CoRhNbO₆ [P4₂nm] | r2SCAN+U | n(O 2p) per atom summed over filled states: 4.8 | centre of gravity of the occupied O 2p states with respect to the Fermi energy: -3.97 eV
SrRuZnP [P4/nmm] | r2SCAN | reflectance (λ = 450 nm): 40 % | reflectance (λ = 550 nm): 51 % | reflectance (λ = 633 nm): 51 % | reflectance (λ = 650 nm): 52 %
Cs₂AgYF₆ [Fm3̄m] | r2SCAN shifted to the HSE06 gap | refractive index extrapolated to infinite wavelength: 1.54 | high-frequency relative permittivity: 2.36 | index of refraction at 589 nm: 1.55 | Abbe number (νd): 78 | photon energy at which the direct absorption coefficient reaches 1 μm⁻¹: 6.28 eV | calculated optical absorption onset relative to Eg: 0.97 eV
Sr₄Pt₂Cu [R3̄m] | r2SCAN | electronic density of states N(EF) with SO coupling: 0.57 per eV per atom
C₁₆H₁₇IO₃ [P1̄] | HSE06 | calculated VBM–CBM gap: 4.31 eV
AgInGa11 [C2/m] | r2SCAN | product of resistivity and electron mean free path along the least favourable axis: 12.7 ×10⁻¹⁶ Ω m²
ScCo2RhC [P4/mmm] | r2SCAN | magnetization M: 0.00 Bohr magnetons per atom
Ba₃Pt₃Zn₂ [Cmcm] | r2SCAN | electronic density of states at the Fermi level N(EF): 0.45 per eV per atom
KSr2AcSe4 [P2/m] | r2SCAN+rVV10 | closest Sr–Se contact distance: 3.08 angstrom | closest Ac–Se contact distance: 3.10 angstrom | closest K–Se contact distance: 3.19 angstrom
LaPdF₇ [P2₁/c] | r2SCAN | effective mass of electrons: 16.00 m₀
La3NTeSe [P21/m] | r2SCAN+rVV10 | second-order elastic constant C44: 23.5 GPa | second-order elastic constant C55: 17.2 GPa | second-order elastic constant C66: 54.0 GPa | second-order elastic constant C15: -1.4 GPa | second-order elastic constant C25: -3.1 GPa | second-order elastic constant C35: -0.8 GPa
CoBO₃ [R3̄c] | r2SCAN+U | pressure derivative of the band gap: 11.2 meV/GPa | calculated volume deformation potential of the band gap aV: -2.63 eV | calculated hydrostatic deformation potential of the lowest direct gap (dE/d ln V): -2.33 eV | bulk modulus under hydrostatic loading: 234 GPa
Ti₈C₂N₃ [C2/m] | r2SCAN | average QTAIM charge of Ti: 1.26 e | average QTAIM charge of C: -2.18 e | average QTAIM charge of N: -1.92 e
Mn2IrS6 [P-1] | HSE06 | calculated VBM–CBM gap: 0.71 eV
CsSi(P₂O₇)F [P2₁] | r2SCAN | Vzz(F): 12.4 ×10²¹ V/m² | (Vxx − Vyy)/Vzz at the F site: 0.06
SrMg₄Ga₂ [Cmmm] | r2SCAN | volume per atom: 23.7 Å3/atom